{"formula": "β-gallia", "sg": "C2/m", "case": "In_Ga-Va_O, charge +1, spin 1/2, on the Ga site with 4 O at a mean 1.84 Å and the O site with 3 Ga at a mean 1.91 Å, about Cs symmetry, nucleus: Ga with 4 O at 1.82 to 1.92 Å, 5.6 Å from the atom with the most spin", "xc": "HSE", "remark": "this charge is never the stable one", "⁶⁹Ga quadrupole coupling constant [MHz]": 24.1, "η": 0.28, "net unpaired spin inside the atomic Voronoi polyhedron [electrons]": 0.003, "site-projected net spin of s character (PAW sphere) [electrons]": 0.001, "p contribution to the site's PAW-sphere spin magnetisation [electrons]": 0.001}
{"formula": "gallium mononitride", "case": "Rh_i center, charge +2, spin 1/2, about Cs symmetry, nucleus: Ga with 4 N at 1.93 to 2.01 Å, 4.14 Å from the atom with the most spin, mean of 2 alike", "xc": "DD-PBE0 on HSE06 geometries", "⁶⁹Ga quadrupole coupling constant [MHz]": 25.8, "net unpaired spin inside the atomic Voronoi polyhedron [electrons]": 0.004}